formula; case; method; remark; result
am-InGaZnO4; "Ga atom (bonded to 4 O; 3.97 Å from the defect) at an O vacancy (charge +2; the missing O was bonded to 1 In, 1 Ga and 2 Zn; nearest metals Zn at 2.2 Å, Zn at 2.4 Å, In at 2.4 Å, Ga at 3.0 Å and In at 3.6 Å)"; LAK on r2SCAN geometries; "such values missed their lab check; a learned potential made the glass; includes a lasting rearrangement of the glass; the sign means little, as η is near 1"; quadrupole coupling C_Q of ⁷¹Ga 25.5 MHz
amorphous Ga2O3; "Ga atom (bonded to 5 O; 3.27 Å from the defect) at an O vacancy (charge +2; the missing O was bonded to 3 Ga; nearest metals Ga at 2.2 Å, Ga at 2.3 Å, Ga at 2.7 Å, Ga at 3.3 Å and Ga at 3.8 Å)"; r²SCAN; "such values missed their lab check; a learned potential made the glass"; "quadrupole coupling C_Q of ⁷¹Ga 7.7 MHz; field-gradient asymmetry η 0.60"